Simulation summary

formula  symmetry  system  functional  remark  result
gaseous Ni(CO)2(NMe3)  -  name: dicarbonyl(trimethylamine)nickel  ωB97M-V without VV10//ωB97X-D3(BJ)  not checked against measurements  rotationally averaged electronic polarisability in the static limit 15.8 Å³
Ni(PF3)4 adsorbed on the clean Cu(111) surface  -  molecularly adsorbed at 1.14 per nm²  r²SCAN+rVV10  this method missed its lab check; at best metastable, as a reacted form is lower in r2SCAN+rVV10  energy of adsorption, negative when adsorption is favorable -0.70 eV
Ti_Si substitutional defect at the coherent heterointerface of C54 TiSi2(001) and α-quartz SiO2(0001) (O-terminated)  -  one antisite atom per 0.59 nm², matched at 1:1 surface cells, rotated by 0.1°, SiO2 strained by -2.9% and -3.4%, with a the shortest axis and c the longest  GGA-PBEsol  the same calculation in r2SCAN missed its lab check; an idealized interface, with no sites tried inside the SiO2; the conductor would break within itself first; the fracture surfaces are metastable; the bare oxygen-rich face may have a lower form  Rice–Wang ΔW per antisite atom segregated to the TiSi2 fracture surface (negative if embrittling) 1.19 eV
4H-SiC  P63mc  F on C's site next to P on Si's site, 4H polytype, charge +2, on the C site with 4 Si at 1.89 Å and the Si site with 4 C at 1.89 to 1.90 Å  r2SCAN meta-GGA  -  average net Bader charge of 2 silicon atoms at a distance of 2.4 Å from the defect centre 2.79 e; Bader effective charge of an individual C atom at a distance of 2.4 Å from the defect center -2.42 e; Bader effective charge of an individual Si atom at a distance of 2.6 Å from the defect center 2.55 e; Bader effective charge of an individual C atom at a distance of 2.6 Å from the defect center -2.47 e; Bader effective charge of an individual C atom at a distance of 2.7 Å from the defect center -2.47 e; average net Bader charge of 2 carbon atoms at a distance of 3.0 Å from the defect centre -2.74 e
SiH3OCH(CH3)2* → SiH2OCH(CH3)2* + H* on the Si-terminated C54-TiSi2(111) surface  -  -  RPBE//rev-vdW-DF2  -  transition-state level on the energy profile, with the gas-phase reactant as zero 0.35 eV
substitutional W at the Ru site 0.2 Å below the Ru/Si-terminated (110) surface of CsCl-type RuSi  -  -  BEEF-vdW on rescaled rev-vdW-DF2 geometries  the same calculation in rev-vdW-DF2 missed its lab check on pure metals  substitution energy of W for Ru relative to bulk W and bulk Ru 1.72 eV; ΔE_seg (this site minus the equivalent site at 4.2 Å depth) -0.07 eV
alpha-Al2O3  -  Al vacancy, defect charge -2, electron spin 1/2, point symmetry ~C1  HSE06 hybrid DFT  -  N↑ − N↓ summed over all Al atoms -0.02 electrons; N↑ − N↓ summed over all O atoms 1.02 electrons
a-In-Zn-O (In:Zn = 1:5) containing an O_i defect  -  at a site where it rests at charge 0 as a peroxide ion, with O bonded to In at 2.19 Å, Zn at 2.32 Å, and O bonded to Zn at 1.99 Å, Zn at 2.02 Å, In at 2.34 Å  HISS  a learned potential made the glass; not checked against measurements, and a related check on crystals missed; one site in one model; includes a lasting rearrangement of the glass  charge-state transition level (0/2-) under the CBM 1.56 eV; charge-state transition level (0/2-) referenced to the VBM 1.36 eV
clean GaAs(001) with the β2(2×4) reconstruction  -  reaction GaCH3(g) → GaCH3* (adsorption of a growth species), 2.55 nm² slab cell  HSE06-D3(BJ)//r²SCAN+rVV10  not checked against measurements; includes a rearrangement of the surface  adsorption energy E(surface + adsorbate) − E(surface) − E(free adsorbate) -2.83 eV
C5H4Me adsorbate layer on the (211) facet of Rh  -  simulation cell of 1.78 nm² in the surface plane  rev-vdW-DF2  a forced packing, past saturation  electron work function at a surface coverage of 3.9 nm⁻² 3.74 eV; mean Bader charge per adsorbate at 3.9 per nm² -0.26 e; electron work function at a surface coverage of 4.5 nm⁻² 3.73 eV; mean Bader charge per adsorbate at 4.5 per nm² -0.24 e
underdense amorphous InGaZnO4 of density 5.24 g/cm³  -  O atom (bonded to 2 In and 2 Zn; 3.02 Å from the defect) at an O vacancy (charge +2; the missing O was bonded to 1 Ga and 2 Zn; nearest metals Zn at 2.1 Å, Zn at 3.1 Å, Zn at 3.3 Å, Zn at 3.4 Å and In at 3.4 Å)  r2SCAN meta-GGA  not checked against measurements; a learned potential made the glass; includes a lasting rearrangement of the glass; without the cell's charged background, about 0.2 eV higher per unit of positive charge; with the core hole its sign may differ  initial-state O 1s core-level shift (CLS) from the mean O binding energy in the defect-free film 0.69 eV; defect-induced initial-state shift in the O 1s binding energy of the same atom 0.81 eV
reaction TiCl4(g) + 13 AlH(CH3)2(g) → Al3Ti(s) + 6 Al(CH3)3(g) + 4 Al(CH3)2Cl(g) + 13/2 H2(g)  -  -  optB88-vdW//rev-vdW-DF2  this method missed its lab check, putting depositions too far uphill  ΔE_elec of reaction -6.84 eV; reaction free energy at 200 °C with each gas at 1 bar -6.82 eV; reaction free energy at 300 °C with each gas at 1 bar -6.89 eV; reaction free energy at 400 °C with each gas at 1 bar -6.94 eV
ZnO  -  substitutional Pd on the Zn site, using elemental reference phases for the atomic chemical potentials  HSE06 hybrid DFT  a hybrid suits this metal reservoir poorly; not checked against measurements  formation energy with the Fermi level at midgap 4.21 eV; lowest-formation-energy charge state at midgap 0.00 e; defect formation energy of the +1 charge state for E_F at the valence band edge 3.00 eV; defect formation energy of the 0 charge state for E_F at the valence band edge 4.21 eV; defect formation energy of the -1 charge state for E_F at the valence band edge 6.66 eV
a parallel bilayer of SnSe2 on ZrSe2 in AbC BcA stacking  -  sites lettered from the bottom, anions in capitals, strained to a common lattice  optB86b-vdW  not checked against measurements  ΔV (top vacuum − bottom vacuum) -92.3 mV; interlayer shear frequency ω_S in the rigid-layer model 11.5 cm^-1; layer-breathing phonon frequency with the layers treated as rigid 28.9 cm^-1
Sr-doped tetragonal (P42/nmc) HfO2 with Sr on 6.25% of cation sites and compensating vacancies on 3.12% of O sites  -  in-plane lattice fixed to the polar phase's (111) plane at -2% biaxial strain, most stable orientation of this phase, one Hf30Sr2O62 special quasirandom structure  r²SCAN+rVV10  not checked against measurements; the tetragonal cell is distorted, and is tetragonal only on average  mean optical dielectric constant 4.62
NH2 on a Si(100)-(2×1) slab whose dimer atoms each carry one H  -  molecularly adsorbed at 0.85 per nm²  r²SCAN+rVV10  at best metastable, as a reacted form is lower in r2SCAN+rVV10; a bond of the surface opens  net charge of the adsorbed species by Bader partitioning -0.78 e; VL shift upon adsorption -0.24 eV; absolute net spin population of the adsorbate from Hirshfeld analysis 0.01 μB